Crystal & Symmetry & Case & Method & Remark & Result \\
\hline
B5Bi2As2Sb & R3m & +1% biaxial strain in the (0001) plane & r²SCAN+SOC & - & E_strain 2.740 meV/atom; mean in-plane stress σ∥ (positive = tensile) 2.490 GPa \\
Al2Te5 (aluminum telluride) & Cmc21, No. 36 & biaxially strained by +2% in the (001) plane & r²SCAN+D3(BJ) & - & E_strain 4.378 meV/atom; mean in-plane stress σ∥ (positive = tensile) 1.025 GPa \\
SiC & P-6m2 & -1% uniaxial strain along [11-20] & vdW-DF3-opt1 & - & E_strain 2.074 meV/atom; uniaxial stress (tension positive) -4.729 GPa \\
Al2BP2As & P3m1, No. 156 & biaxially strained by +0.5% in the (0001) plane & PET-MAD-S 1.6+D3(BJ) (machine-learned potential) & - & E_strain 0.584 meV/atom; mean in-plane stress σ∥ (positive = tensile) 1.020 GPa \\
intermetallic RuNiAgAl2 & I4mm, No. 107 & (001) biaxial strain, ε∥ = +2.25%, ε⊥ = 0 & r²SCAN & - & E_strain 15.54 meV/atom; mean in-plane stress σ∥ (positive = tensile) 7.754 GPa \\
AgGaGeSe4 & I-4, No. 82 & +2.4% [100] uniaxial strain & WC & - & E_strain 1.319 meV/atom; uniaxial stress (tension positive) 0.788 GPa \\
Sr2Ru4Ge2AsP & Amm2, No. 38 & (100) biaxial strain, ε∥ = +2%, ε⊥ = 0 & r²SCAN & - & E_strain 9.239 meV/atom; mean in-plane stress σ∥ (positive = tensile) 3.719 GPa \\
intermetallic RuAl2 & I4/mmm, No. 139 & +0.75% [001] uniaxial strain & HISS & - & E_strain 0.539 meV/atom; uniaxial stress (tension positive) 1.767 GPa \\
Ca2Au2AsP & P3m1, No. 156 & +1.8% shear, axes [0001] and [11-20] & CAM-B3LYP & - & E_strain 0.577 meV/atom; τ 0.463 GPa \\
Zn6S5Te & Cm, No. 8 & -1% [010] uniaxial strain & r²SCAN & - & E_strain 0.609 meV/atom; uniaxial stress (tension positive) -0.937 GPa \\
intermetallic HfAg5 & P4/mmm, No. 123 & biaxially strained by +2% in the (001) plane & HSEsol & doubtful & E_strain 4.205 meV/atom \\
Ta2W2Mo & I4mm & +3% uniaxial strain along [100] & SevenNet-l3i5 (machine-learned potential) & - & E_strain 6.780 meV/atom; uniaxial stress (tension positive) 4.191 GPa \\
Rb2HfIBr5 & I4mm, No. 107 & +2.25% shear, axes [110] and [001] & r²SCAN & - & E_strain 0.469 meV/atom; τ 0.185 GPa \\
Pd5SnSe2 (palladium tin selenide) & I4/mmm, No. 139 & (001) biaxial strain, ε∥ = +3%, ε⊥ = 0 & r²SCAN+D3(BJ) & doubtful & E_strain 14.17 meV/atom \\
ordered Ga0.75Al0.25N & P-43m, No. 215 & [001] axis strained by +1.6%, remaining dimensions unchanged & GFN1-xTB (tight binding) & - & E_strain 1.484 meV/atom; uniaxial stress (tension positive) 2.304 GPa \\
ZnTeO4 & P2/c, No. 13 & biaxially strained by +1.2% in the (010) plane & GGA-PBEsol & - & E_strain 2.538 meV/atom; mean in-plane stress σ∥ (positive = tensile) 3.001 GPa \\
In7P2As2Sb3 & R3m, No. 160 & +2.4% [0001] uniaxial strain & r²SCAN & - & E_strain 4.708 meV/atom; uniaxial stress (tension positive) 2.066 GPa \\
ScGaN2 & P2/m & +2.4% biaxial strain in the (100) plane & r²SCAN & - & E_strain 15.72 meV/atom; mean in-plane stress σ∥ (positive = tensile) 9.516 GPa \\
CaAlF6 & Fm-3m & +1.5% uniaxial strain along [111] & PET-MAD-S 1.6 (machine-learned potential) & - & E_strain 0.278 meV/atom; uniaxial stress (tension positive) 0.361 GPa \\
LiVCoAl & F-43m & -2.4% biaxial strain in the (001) plane & GGA-PBEsol & - & E_strain 12.18 meV/atom; mean in-plane stress σ∥ (positive = tensile) -7.158 GPa \\
Cu2InGaTe4 (copper indium gallium telluride) & I-42m, No. 121 & biaxially strained by +1.5% in the (001) plane & WC & - & E_strain 2.261 meV/atom; mean in-plane stress σ∥ (positive = tensile) 0.904 GPa \\
alpha-Bi2O3 & P21/c & +1.6% biaxial strain in the (001) plane & CHGNet 0.3.0+D3(BJ) (machine-learned potential) & doubtful: it relaxed to a cell whose proportions differ from the given one's by over 8% & E_strain 2.157 meV/atom; mean in-plane stress σ∥ (positive = tensile) 1.268 GPa \\
ZnCd4S2Se3 & R3m & -2% biaxial strain in the (0001) plane & r²SCAN+rVV10 & - & E_strain 5.893 meV/atom; mean in-plane stress σ∥ (positive = tensile) -1.857 GPa \\
Mg2CdZnO4 & R-3m & +3% uniaxial strain along [0001], other dimensions held & MACE-MPA-0 (machine-learned potential) & - & E_strain 7.822 meV/atom; uniaxial stress (tension positive) 7.648 GPa \\
GaAs (gallium monoarsenide) & - & (110) biaxial strain, ε∥ = +2%, ε⊥ = 0 & SevenNet-0+D3(BJ) (machine-learned potential) & - & E_strain 8.135 meV/atom; mean in-plane stress σ∥ (positive = tensile) 2.729 GPa \\
ordered Mg0.6Zn0.4Te & I-4m2, No. 119 & +0.75% [001] uniaxial strain & DFT-LDA & - & E_strain 0.176 meV/atom; uniaxial stress (tension positive) 0.248 GPa \\
B4 magnesium selenide & - & biaxially strained by +2.4% in the (11-20) plane & PET-OMat-S (machine-learned potential) & - & E_strain 6.655 meV/atom; mean in-plane stress σ∥ (positive = tensile) 1.667 GPa \\
Na2GeN2 & I4/mmm & +1.5% biaxial strain in the (100) plane, other dimensions held & CHGNet 0.3.0 (machine-learned potential) & - & E_strain 2.225 meV/atom; mean in-plane stress σ∥ (positive = tensile) 1.557 GPa \\
BeZn3Te4 (beryllium zinc telluride) & P-43m, No. 215 & biaxially strained by +3% in the (001) plane & r²SCAN & - & E_strain 10.88 meV/atom; mean in-plane stress σ∥ (positive = tensile) 2.075 GPa \\
intermetallic AlZn3 & R-3m, No. 166 & biaxially strained by +3% in the (0001) plane & GGA-PBEsol & doubtful: the k-mesh, or the interpolation on it, may be too coarse & E_strain 7.515 meV/atom; mean in-plane stress σ∥ (positive = tensile) 1.480 GPa \\
GeC & R-3m & -1.5% biaxial strain in the (0001) plane & PBEsol+D3(BJ) & - & E_strain 9.119 meV/atom; mean in-plane stress σ∥ (positive = tensile) -7.590 GPa \\
MgZnSeTe & R3m, No. 160 & (0001) biaxial strain, ε∥ = +1.6%, ε⊥ = 0 & r²SCAN & - & E_strain 4.989 meV/atom; mean in-plane stress σ∥ (positive = tensile) 1.814 GPa \\